At the GFN1-xTB (tight binding) level, rhombohedral GeO8Ti3 in R3m ((0001) biaxial strain, ε∥ = +3.6%, ε⊥ = 0) (remark: doubtful) shows a mean electron mass of 2.45 m_e. According to PBEsol, cubic BaO3Ti in Pm-3m ((110) biaxial strain, ε = -4.5%) has a mean electron mass of 0.50 m_e. In the lab, BaO3Ti (P4mm) shows an electron mass of 6.5 m_e (n-type). At the rVV10 level, monoclinic ordered MoS0.25SeTe0.75 in Pm shows a mean electron mass of 0.65 m_e. At the PBE level, orthorhombic Ba4O10PtTi2 in Cmce (uniaxial [010] strain of +3%) (remark: doubtful) shows a mean electron mass of 1.42 m_e. At the PBE level, tetragonal O2Si in I4/mmm (under 9 GPa) shows a mean electron mass of 0.63 m_e. As measured, O2Si (amorphous) has an electron mass of 0.5 m_e (film, tunnelling effective mass, thermally grown thin oxide, Fowler-Nordheim tunnelling). According to LDA, orthorhombic GeO4Zr in Pmmn has a mean electron mass of 0.29 m_e. At the PBEsol level, cubic AgCl6Cs2Y in Fm-3m ((001) biaxial strain, ε∥ = +2%, ε⊥ = 0) shows a mean electron mass of 0.38 m_e. According to PBE+D3(BJ), rock-salt LiBr in Fm-3m (at 1.5 GPa) has a mean electron mass of 0.35 m_e. At the rev-vdW-DF2 level, trigonal BN2Sb in P-3m1 (remark: doubtful) shows a mean electron mass of 0.58 m_e. At the PBEsol+D3(BJ) level, tetragonal O2SnZn in P4/nmm shows a mean electron mass of 0.37 m_e. At the GFN1-xTB (tight binding) level, monoclinic B4N3P in Cm ((001) biaxial strain, ε = -0.75%) shows a mean electron mass of 1.72 m_e. According to mBJ, Sr2HfTiO6 in P4/mmm (at 12 GPa) has a mean electron mass of 0.87 m_e.